Calculated properties

Within HSE06, F_O–F_O in α-quartz SiO2 (charge -1, spin 1/2, about C1 symmetry, nucleus: O with 2 Si at 1.58 to 1.70 Å, 1.7 Å from the atom with the most spin) (remark: this charge is never the stable one) is found to have a site-projected net spin of p character (PAW sphere) of 0.030 electrons.
The point defect O_i in corundum (Al2O3) (charge +2, spin 1, about C1 symmetry, nucleus: O with 4 Al at 1.83 to 2.04 Å, 4.7 Å from the atom with the most spin) was studied in HSE06 (remark: a lower, rearranged state exists; the ground state is unsure), where its site-projected net spin of p character (PAW sphere) equals 0.038 electrons.
Within HSE06, V_O–V_O in hafnium oxide HfO2 [No. 29] (charge -1, spin 1/2, on the O site with 4 Hf at a mean 2.18 Å and the O site with 4 Hf at a mean 2.18 Å, about C1 symmetry, nucleus: O with 3 Hf at 2.02 to 2.16 Å, 3.59 Å from the atom with the most spin) (remark: this charge is never the stable one; the electron may be partly the host's own) is found to have a site-projected net spin of p character (PAW sphere) of 0.013 electrons.
Within HSE06, the point defect Al_Ti in rutile (TiO2) (charge +1, spin 1, about Cs symmetry, nucleus: O with 1 Al at 1.95 Å and 2 Ti at 2.15 Å, with the most spin, mean of 2 alike) is found to have a site-projected net spin of p character (PAW sphere) of 0.701 electrons.
Interstitial O in InGaZnO4 [P2/m] (Ga and Zn ordered in rows, charge +1, spin 1/2, about Cs symmetry, nucleus: O with 1 Zn at 2.00 Å and 3 In at 2.15 to 2.18 Å, 3.8 Å from the atom with the most spin, mean of 2 alike) was studied in HSE06 (remark: the state is in doubt), where its site-projected net spin of p character (PAW sphere) equals 0.023 electrons.
Within HSE06, a vacancy of O next to a vacancy of Si in Si2N2O [Cmc21] (charge -3, spin 1/2, about C1 symmetry, nucleus: N with 2 Si at 1.61 to 1.62 Å, 3.77 Å from the atom with the most spin) is found to have a site-projected net spin of p character (PAW sphere) of 0.005 electrons.
The point defect C_Si in beta-Si3N4 (charge +1, spin 1/2, about Cs symmetry, nucleus: N with 3 Si at 1.73 Å, 2.8 Å from the atom with the most spin, mean of 2 alike) was studied in HSE06, where its site-projected net spin of p character (PAW sphere) equals 0.012 electrons.
Within HSE06, Sn on Zr's site in monoclinic ZrO2 [P21/c] (charge +1, spin 1/2, about C1 symmetry, nucleus: O with 2 Zr at 2.07 to 2.10 Å and 1 Sn at 2.11 Å, 2.71 Å from the atom with the most spin) is found to have a site-projected net spin of p character (PAW sphere) of 0.034 electrons.